{"compound": "NdNi2Al5", "space_group": "Immm", "method": "r2SCAN meta-GGA", "shear modulus G [GPa]": 67, "Young's modulus (Y) [GPa]": 166}
{"compound": "Co₂PtTe₆", "space_group": "P3̄1m", "method": "r2SCAN+rVV10", "shear modulus G [GPa]": 26, "Young's modulus (Y) [GPa]": 67}
{"compound": "Cu₂MnTe₂", "space_group": "P2/c", "method": "r2SCAN+rVV10", "shear modulus G [GPa]": 14, "Young's modulus (Y) [GPa]": 40}
{"compound": "Ba₃In₂(PO₄)₄(0 1 0) surface", "space_group": "P2₁/c", "method": "r2SCAN meta-GGA", "specific surface energy [J m-2]": 0.8}
{"compound": "Ca2AlO3Cl", "space_group": "P4/nmm", "method": "PBE0", "magnetic moment per atom [μB/atom]": 0.0}
{"compound": "Th5Pd2", "space_group": "C2/c", "method": "DFT-LDA", "calculated density [g/cm³]": 12.18, "E_hull (compound itself excluded from the hull) [meV atom⁻¹]": 70, "D(EF) [per eV per atom]": 1.16}
{"compound": "Sc₈C₂N₃", "space_group": "C2/m", "method": "r2SCAN meta-GGA", "formation enthalpy [eV atom⁻¹]": -1.3}
{"compound": "Mo₂AlGe₃(202̄1) surface", "space_group": "P3₂12", "method": "r2SCAN meta-GGA", "specific surface energy [J m-2]": 1.8}
{"compound": "Aurivillius-phase calcium bismuth tantalate", "space_group": "Cmc2₁", "method": "QSGW with the vertex", "fundamental gap from vertex-corrected quasiparticle self-consistent GW [eV]": 5.43, "minimum direct band gap from QSGW with vertex corrections [eV]": 5.46}
{"compound": "Ag₆In", "space_group": "R3̄", "method": "r2SCAN meta-GGA", "calculated density [g/cm³]": 9.99, "E_hull (compound itself excluded from the hull) [meV atom⁻¹]": 48, "cohesive energy of the solid [eV atom⁻¹]": 2.78, "D(EF) [per eV per atom]": 0.29}
{"compound": "HfZr2Fe9", "space_group": "R-3m", "method": "r2SCAN meta-GGA", "magnetic moment per atom [μB/atom]": 1.5}
{"compound": "Sr₂VN₃", "space_group": "C2/c", "method": "derived from HSE06, and from the study of doping limits (r2SCAN, against HSE06's band edges)", "width of the Fermi-level window between the doping limits [eV]": 2.98}
{"compound": "Zr₄Rh₂N(3 1 1) surface", "space_group": "Fd3̄m", "method": "r2SCAN meta-GGA", "specific surface energy [J m-2]": 2.1}
{"compound": "LiNi₂O₄", "space_group": "Imma", "method": "r2SCAN+U", "surface oxygen vacancy formation energy [eV]": 1.18}
{"compound": "Mg₂Mn₂Ta₂O₉", "space_group": "P3̄c1", "method": "r2SCAN meta-GGA", "maximum local magnetic moment [Bohr magnetons]": 4.03, "lowest energy among non-FM spin configurations, referenced to FM [meV per magnetic atom]": -62}
{"compound": "CaCuAs₂", "space_group": "Pnma", "method": "RPBE", "ΔE_OH* (RPBE) [eV]": -0.87, "ΔE_OOH* (RPBE) [eV]": 2.30, "OH adsorption energy minus OOH adsorption energy using the RPBE functional [eV]": -3.174}
{"compound": "MgZn₄Te₅", "space_group": "P3m1", "method": "r2SCAN+rVV10", "minimum swap energy ΔE_swap over pairs of unlike atoms [eV]": -0.04}
{"compound": "CdIn₂SnO₆", "space_group": "R3", "method": "r2SCAN meta-GGA", "bulk modulus K [GPa]": 165}
{"compound": "BiIn₂₄Al₇N₃₂", "space_group": "P1", "method": "HSEsol", "formation enthalpy [eV atom⁻¹]": -0.3}
{"compound": "fcc calcium metal", "method": "r2SCAN meta-GGA", "formation enthalpy [eV atom⁻¹]": 0.0}
{"compound": "KTmHgS₃", "space_group": "Cmcm", "method": "HSE06 hybrid DFT", "remark": "4f levels left out", "calculated band gap [eV]": 3.0}
{"compound": "PtGeSb", "space_group": "Pbca", "method": "r2SCAN meta-GGA", "cell volume per atom [Å³/atom]": 20}
{"compound": "Mg₂In(101̄1) surface", "space_group": "P6̄2m", "method": "r2SCAN meta-GGA", "specific surface energy [J m-2]": 0.6}
{"compound": "CuGa₃P₂Se₂(0 0 1) surface", "space_group": "P4̄m2", "method": "r2SCAN meta-GGA", "VBM depth below vacuum [eV]": 5.9}